{"compound": "baddeleyite (zirconia)", "system": "Sr_{Zr}–V_{O}, charge 0, on the O site with 3 Zr at 2.05 to 2.16 Å, atom: Zr with 6 O at 2.04 to 2.16 Å, 2.3 Å from the defect", "method": "r2SCAN", "Bader charge of Zr (ground state) [e]": 2.61, "change in the Bader charge of Zr (from the perfect crystal) [e]": -0.05}
{"compound": "hexagonal lanthanum oxide", "system": "Ge_{La}–Zr_{La}, charge +2, atom: Zr with 6 O at 2.10 to 2.20 Å, part of the defect", "method": "r2SCAN", "Bader charge of Zr (ground state) [e]": 2.62}
{"compound": "tetragonal zirconium silicate", "space_group": "I41/amd, tetragonal", "system": "V_{O}–H_{i}, charge +1, atom: Zr with 7 O at 2.04 to 2.28 Å and 1 H at 2.34 Å, 2.3 Å from the defect", "method": "r2SCAN", "remark": "the H fills the vacancy", "Bader charge of Zr (ground state) [e]": 2.70, "change in the Bader charge of Zr (from the perfect crystal) [e]": -0.05}